1. LaNiF5 (C2/c): r²SCAN+U mean-field estimate of the ordering temperature 44 K, Weiss constant θ -45 K, magnon bandwidth 12 meV, largest spin-wave velocity 6.9 km s⁻¹